DFT results

With r2SCAN, we obtain for an O atom (bonded to 1 In, 1 Ga and 2 Zn at 1.89 to 2.25 Å) in underdense amorphous InGaZnO4 of density 4.75 g/cm³ (defect-free, quenched sample 8) (remark: such values missed their lab check; a learned potential made the glass) an oxygen-17 quadrupolar coupling C_Q of 3.30 MHz and an EFG tensor asymmetry of 0.81.